Computed values

RPBE predicts that the (11-22) face of Ni2SnSb in P-6m2 has a ΔE_H (RPBE) of 0.03 eV. RPBE predicts that Mg2RhCuSb2 in I-42d has a ΔE_H (RPBE) of -0.25 eV. RPBE gives the (10-1) face of Ni12Sb3As2 in P2/m a ΔE_H (RPBE) of -0.53 eV. RPBE gives NbGaSi in Cmcm (remark: −0.18 eV and −0.21 eV on other faces) a ΔE_H (RPBE) of 0.08 eV.